First-principles data

CaZr₃Rh₄ [R3̄m]
functional: r²SCAN
average Bader volume per Ca atom: 12.1 Å^3
average Bader volume per Zr atom: 13.8 Å^3
average Bader volume per Rh atom: 23.2 Å^3

Ag₃Bi₃TiSe₈ [R3̄m]
functional: r2SCAN+rVV10
G: 22.1 GPa
elastic modulus (E): 58.7 GPa
Poisson's ratio σ: 0.33
mass per unit volume: 7.18 g/cm³
hydrostatic bulk modulus: 56.8 GPa
Ranganathan–Ostoja-Starzewski anisotropy index: 0.91

Ac(BH₄)₃ [Fm3̄c]
functional: r²SCAN
electron effective mass m*: 0.78 m0

Pd₂Pt₈In [C2/m]
functional: r²SCAN
400–700 nm absorption cross section per volume of a sphere in water in the small-particle limit: 13 μm²/μm³
700–1350 nm absorption cross section per volume of a sphere in water in the small-particle limit: 2.6 μm²/μm³

DyCo₆Ge₆ [P6/mmm]
functional: r²SCAN
electric field gradient Vzz at Co: -1.95 ×10²¹ V/m²
cobalt electric field gradient (EFG) asymmetry parameter: 0.28
Co NQCC (absolute value): 19.8 MHz
highest nuclear quadrupole resonance frequency of cobalt: 4.21 MHz

Ca₃Al₂ [P4₂/mnm]
functional: r²SCAN
heat of formation: -0.23 eV per atom

In₄SbTe₃ [I4/mmm]
functional: r2SCAN+rVV10
CIELAB lightness L*: 77
a* (CIELAB colour): -1
CIELAB b*: -8
metric chroma C*ab: 8

LaPd4In2Ga [R-3m]
functional: r²SCAN
resistivity × MFP, worst axis: 27.5 ×10⁻¹⁶ Ω m²